DFT results

| formula | symmetry | case | theory | remark | E<sub>f</sub> [eV] |
|---|---|---|---|---|---|
| Y<sub>4</sub>InSe<sub>3</sub> | I4/mmm | neutral hydrogen in an interstitial position (H<sub>i</sub>), 32-atom cell, from the pure elements | DFT-LDA | doubtful: it includes the strain energy of another functional's geometry | -0.10 |
| Pb<sub>3</sub>Sn<sub>2</sub>HgTe<sub>6</sub> | Pm | neutral hydrogen in an interstitial position (H<sub>i</sub>), 24-atom cell, from the pure elements | GGA-PBEsol | - | 1.06 |